Simulation summary

HSE06 on r²SCAN geometries predicts that an O atom (bonded to 2 In and 1 Ga; 2.79 Å from the defect) at an O vacancy holding two H (charge +2; as one H on metal and a hydroxyl; the missing O was bonded to 2 Ga and 2 Zn; nearest metals Ga at 1.8 Å, Ga at 1.9 Å, Zn at 2.6 Å, Zn at 3.4 Å and Zn at 3.6 Å) in low-density non-crystalline InGaZnO₄ (mass density 5.24 g/cm³) (remark: such values missed their lab check; a learned potential made the glass; includes a lasting rearrangement of the glass) has a ¹⁷O C_Q of 5.08 MHz.

HSE06 on r²SCAN geometries predicts that an O atom (bonded to 1 In and 2 Ga; 3.29 Å from the defect) at interstitial H (charge -1; as H on metal; nearest metals Zn at 1.6 Å, Ga at 1.9 Å, Zn at 2.3 Å, Ga at 2.8 Å and Ga at 3.0 Å) in amorphous 2:3:1 indium-gallium-zinc oxide (remark: such values missed their lab check; a learned potential made the glass; usually not the lowest form at this charge) has a ¹⁷O C_Q of 4.14 MHz.

LAK on r²SCAN geometries gives an O atom (bonded to 3 In and 1 Zn; 2.91 Å from the defect) at interstitial H (charge -1; as H on metal; nearest metals In at 1.9 Å, Zn at 2.0 Å, In at 2.0 Å, Ga at 3.2 Å and In at 3.5 Å) in amorphous 4:1:1 indium-gallium-zinc oxide (remark: such values missed their lab check; a learned potential made the glass; usually not the lowest form at this charge) a ¹⁷O C_Q of 2.90 MHz.

r²SCAN with semicore states predicts that an O atom (bonded to 4 In at 2.10 to 2.41 Å) in amorphous In-Ga-Zn oxide (In:Ga:Zn = 10:1:1) (defect-free, quenched sample 1) (remark: such values missed their lab check; a learned potential made the glass) has a ¹⁷O C_Q of 2.57 MHz.

HSE06 on r²SCAN geometries predicts that an O atom (bonded to 1 Ga and 2 Zn; 3.38 Å from the defect) at an O vacancy holding two H (charge 0; as two H on metals; the missing O was bonded to 2 Ga and 1 Zn; nearest metals Ga at 1.9 Å, Zn at 1.9 Å, Ga at 2.2 Å, Ga at 2.8 Å and In at 3.6 Å) in amorphous 2:1:1 indium-gallium-zinc oxide (remark: such values missed their lab check; a learned potential made the glass; includes a lasting rearrangement of the glass) has a ¹⁷O C_Q of 5.01 MHz.

HSE06 on r²SCAN geometries gives an O atom (bonded to 1 In, 1 Ga and 2 Zn; 2.87 Å from the defect) at interstitial H (charge -1; as H on metal; nearest metals Zn at 1.6 Å, In at 2.0 Å, Zn at 3.0 Å, Ga at 3.1 Å and Zn at 3.2 Å) in amorphous 5:1:6 indium-gallium-zinc oxide (remark: such values missed their lab check; a learned potential made the glass; usually not the lowest form at this charge) a ¹⁷O C_Q of 2.95 MHz.

r²SCAN predicts that an O atom (bonded to 2 In and 2 Zn; 3.44 Å from the defect) at an O vacancy holding one H (charge -1; as H on metal; the missing O was bonded to 2 In and 2 Zn; nearest metals In at 1.7 Å, Zn at 1.9 Å, Zn at 2.0 Å, Zn at 2.6 Å and Zn at 3.3 Å) in amorphous 1:1:2 indium-gallium-zinc oxide (remark: such values missed their lab check; a learned potential made the glass; it may ionize in a larger cell; metals trap two of the electrons, and in HSE06 such forms are almost never as stable as charge +1; includes a lasting rearrangement of the glass) has a ¹⁷O C_Q of 2.92 MHz and an EFG asymmetry parameter η of 0.07.